Compound; Symmetry; System; Theory; Result
Mo2Re2FeCoGa2; P-4m2; -; DFT-PBEsol; calculated bandgap 0.00 eV
Ti3Mo4; I4/mmm; -; PET-MAD-S 1.6 (machine-learned potential); volume 15.9 A^3/atom
Sc4AsTe4; I4/m; -; rSCAN; density of states within about 0.2 eV of the Fermi energy 0.413 states/eV per atom
V4FeTe4; I4/m; -; DFT-r2SCAN; "ρ 6.853 g/cm^3; average nearest-neighbor distance ⟨d_NN⟩ 2.589 Å; a-axis length 9.653 Å; lattice parameter c 4.005 Å; mean bond length between the Te site and its 6 nearest neighbours 2.802 Å"
Pd3Fe2Co; Cm; -; DFT-PBEsol; mean bond length between the Pd site and its 8 nearest neighbours 2.638 Å
ZnSbAs; P3m1; -; M06-SX; "density of states within about 0.2 eV of the Fermi energy 0.290 states/eV per atom; mean Fermi velocity ⟨v_F⟩ 10.34 10⁵ m/s"
CO2; P42/mnm; pressurized to 0.5 GPa; DFT-r2SCAN; average electron effective mass 0.69 m_e
Br3F; Cmc21; pressurized to 2 GPa; HSE06+BSE; "binding energy of the first direct exciton 1.221 eV; excitation energy of the lowest-lying bright excitonic state 2.374 eV"